First-principles data

1. Lu-doped zinc-blende GaN (4.17% of cations replaced), unstressed, disorder represented by a single Ga46Lu2N48 quasirandom cell: HSE06 on r²SCAN+rVV10 geometries (remark: this method missed its lab check) theoretical electronic band gap (counting any defect levels) 3.10 eV
2. gaseous SEt: PBE0-D3(BJ) interatomic distance between the central sulfur atom and the carbon atom of the ligand 1.788 Å, intrinsic atomic orbital partial charge on the central sulfur 0.00 e, q_Bader(S), central atom -0.04 e
3. hexagonal Pt2B (P63/mmc): RPBE//rev-vdW-DF2 (remark: not checked against measurements) Δ_fG at T = 200 °C within the harmonic approximation -0.220 eV atom⁻¹, Δ_fG at T = 300 °C within the harmonic approximation -0.225 eV atom⁻¹, Δ_fG at T = 400 °C within the harmonic approximation -0.231 eV atom⁻¹
4. alpha-cristobalite SiO2 (101) surface carrying 4.9 × 10¹⁴ single silanols/cm², band of the Hf-O stretch of OH bonded to Hf (one mode per cell) at the reacting site after the step O-HfCl3* + H2O → O-HfCl2(OH)* + HCl (earlier: HfCl4 binds at O-H and loses Cl as HCl), in-plane cell area of 1.6 nm²: rev-vdW-DF2 (remark: not checked against measurements; the product may have lower forms; less sure, as it couples to atoms that were held) integrated IR absorption intensity per cell, polarised along the surface normal 0.3 km/mol
5. P21/c-phase Hf0.5Zr0.5O2 with 3.12% of cation sites Y, 3.12% of cation sites Gd and 1.56% of O sites vacant to compensate charge, unstressed, disorder represented by a single Hf15Zr15YGdO63 quasirandom cell: r²SCAN+rVV10 (remark: not checked against measurements) total energy difference with respect to the polar Pca2_1 polymorph -24.9 meV per formula unit
6. the gas-phase dissociative electron attachment e⁻ + TaO(OH)3 → TaO(OH)2⁻ + OH: ωB97M-V//ωB97X-D3(BJ) (remark: not checked against measurements) thermochemical onset at 0 K 4.34 eV
7. bare Co(0001), surface Co atom (bonded to H and 9 Co; level with the adsorbate-free surface's top heavy atom; one of 6 alike) beside reacted GeH4 (split into GeH (on Co) and 3 × H (on Co)), coverage 1.19 per nm²: PBEsol ΔSCF on r²SCAN+rVV10 geometries (remark: its lab check passed, but had no case like this; other products may be lower; about the mean of a spin-split line) binding energy offset of the cobalt 2p3/2 photoemission peak from the substrate's own peak -0.15 eV
8. t-ZrO2 (space group P42/nmc) co-doped with 6.25% Y and 3.12% Ge on cation sites plus 1.56% compensating V_O per O site, unstressed, disorder represented by a single Zr29Y2GeO63 quasirandom cell: r²SCAN+rVV10 average AIM (Bader) charge of Y 2.27 e, average AIM (Bader) charge of Zr 2.69 e, average AIM (Bader) charge of Ge 2.49 e, average AIM (Bader) charge of O -1.35 e
9. one Cu atom on free-standing graphene with a divacancy rebuilt as three pentagons and three heptagons: rev-vdW-DF2 on r²SCAN+rVV10 geometries (remark: not checked against measurements) through-plane migration barrier across the sheet from the landing site 3.58 eV
10. gaseous GeCl3(NEtMe), name: trichloro(ethylmethylamino)germane: PBE0-D3(BJ)//ωB97X-D3(BJ) (remark: not checked against measurements; the ion is at best metastable) adiabatic ionisation energy 8.20 eV
11. monoclinic HfO2 (P21/c), Al on Hf's site next to interstitial H, net spin 1 μB at charge -1 and 0 μB at charge -2, in a metastable form at charge -2: DD-r²SCAN (remark: one charge is never the lowest (negative U); depends on the cell's size) generalised configuration coordinate offset ΔQ between the -1 and -2 charge states 2.47 amu^½ Å, max. atomic displacement, -1/-2 0.13 Å
12. the gas-phase ion-pair formation e⁻ + SiPhF2 → SiPhF⁺ + F⁻ + e⁻: r²SCAN-D4//ωB97X-D3(BJ) (remark: not checked against measurements) thermochemical onset at 0 K 10.08 eV
13. dissociation of Al(N(CH3)2)2F* into Al(N(CH3)2)2* and F* on Al/Co-terminated CoAl(110): optB88-vdW//rev-vdW-DF2 (remark: this method puts whole depositions too far uphill) surface reaction energy ΔE, each adsorbate in its own cell 0.96 eV
14. H out-diffusion at the Cu(111) surface, weakest-bound of 5 H adatoms per supercell (9.9 atoms/nm²), from its preferred site 2.15 to 4.3 Å below the surface to its preferred subsurface site in the top 2.15 Å, others still adsorbed: RPBE on rescaled rev-vdW-DF2 geometries (remark: not checked against measurements) energy barrier for the entire pathway, neglecting zero-point vibrational energy 0.27 eV
15. monoclinic InGaZnO4 (P2/m), nearest-neighbor V_O–Si_Ga pair, cations ordered, O site, first shell of 2 Ga + 2 Zn with mean distance 1.99 Å, m_tot = 1 μB at q = +2 and 0 μB at q = +1, metastable (not lowest-energy) state at q = +2: DD-r²SCAN (remark: one charge is never the lowest (negative U); the pair isn't bound at some charges; such values missed their lab check) vertical luminescence energy for conduction-band electron capture, initial defect charge +2 0.48 eV, vertical excitation energy from the defect level to the CBM, initial charge state +1 3.11 eV, classical (Franck-Condon) emission energy for radiative hole capture at charge +1 0.97 eV, vertical photoionisation energy for hole release from charge state +2 3.61 eV
16. initially bare Ge(100), with buckled dimers (p(2×2)), after adsorbing 12.5 Cl per nm², 1.28 nm² cell: r²SCAN+rVV10 (remark: a rebuilt layer, which a real surface needn't reach; from a provisional projection) mean Cl-Ge ICOHP for added Cl bonded to 1 Ge -6.25 eV, mean ICOBI per Cl–Ge bond, added Cl with 1 Ge neighbors 0.87
17. β-Si3N4(0001) termination carrying 6.0 NH2 + 6.0 NH per nm², C atom (bonded to 3 H and Al; one of 3 alike) of intact adsorbed AlMe3, 0.67 nm⁻² coverage: r²SCAN+rVV10 shortest C–H bond 1.09 Å, maximum bond distance r_max(C–H) 1.10 Å, bond length d(C-Al) 1.98 Å, height above the topmost non-hydrogen atom of the adsorbate-free surface 2.4 Å
18. CH3NH(ads) → CH2NH(ads) + H(ads) on IrAl(110) with mixed Al/Ir termination: optB88-vdW//rev-vdW-DF2 (remark: not checked against measurements) surface reaction energy ΔE, each adsorbate in its own cell -0.16 eV
19. H2O2 + Si(OH)(AsH2)(SiH3)2 → H2O + Si(OH)(AsH2)(SiH3)(OSiH3) (in water), pure water as a continuum only, non-dissociated solutes at 1 mol/L: PBE0-D3(BJ)/SMD//B3LYP-D4 (remark: checked against only a few measurements) reaction Gibbs energy Δ_rG at 25 °C -494.9 kJ mol⁻¹
20. otherwise hydrogen-terminated 4H-SiC(0001) surface with steps one bilayer high, reaction C2H2(g) → C2H2* (addition to dangling bonds; one C atom bonds to the bare site) at a bare C atom at a step's edge, co-adsorbed H on an adjacent C, slab supercell with 2.62 nm² surface area per side: r²SCAN+rVV10 (remark: not checked against measurements) adsorption energy before reaction (negative if bound) -0.20 eV, E(product) − E(separated reactants) -0.96 eV
21. the reaction MoF3* → MoF2* + F* on Mo(321): RPBE//rev-vdW-DF2 intrinsic activation energy of the surface step, from the adsorbed reactant 0.01 eV
22. gas-phase reaction Ti(OEt)4 + H2O → Ti(OH)(OEt)3 + EtOH: ωB97M(2)//PBE0-D3(BJ) (remark: not checked against measurements; the saddle lies below the separated products; the barrier from the reactants' complex may be much higher) ΔH‡ (298 K), one step, relative to separated reactants 8.3 kJ mol⁻¹
23. first transition state in the aqueous cleavage of the Si-Si bond of SiH(SiH3)2-SiH3 (a cluster model of silicon) by NH2O⁻, 3 further explicit waters, etchant at 1 mol/L, associative path; at this point: Si-O forms: ωB97M-V/SMD//B3LYP-D4 Wiberg bond index of the Si–Si bond to the leaving group 0.91, charge of the central Si in Knizia's intrinsic atomic orbital scheme 0.14 e, IAO atomic charge on the departing Si atom 0.29 e, Wiberg bond index (WBI) for the incipient Si–O bond 0.14
24. hydroxylated anatase-phase TiO2(001), 4.7 terminal OH per nm², after adsorbing 0.8 HF per nm², surface area of 1.28 nm² per cell: r²SCAN+rVV10 (remark: a rebuilt layer, which a real surface needn't reach) Bader charge state (average net charge) of newly added F attached to 1 Ti -0.68 e, average F–Ti bond length of added F bonded to 1 Ti 1.817 Å